Simulation summary

When TiVO4 (space group Pmc2_1) is calculated with DFT-PBEsol, the volume per atom is 16 Å³/atom.